DFT results

Formula, Case, Method, Remark, Reaction energy for La doping that consumes hexagonal La2O3 and yields monoclinic HfO2 [eV per La]
"freestanding (111)-oriented Hf0.5Zr0.5O2 thin film 6 cation layers thick, cut from the ferroelectric orthorhombic Pca2_1 phase", "polar axis c, Hf and Zr in alternate planes, with 1 × (OH⁻ added on the positive face and H⁺ added on the negative face), doped with 2 La for Hf and 1 O vacancy per 45 Å² cell, dopants in the middle layers", r2SCAN on r2SCAN+rVV10 geometries, not checked against measurements; the doped film is only metastable, 0.328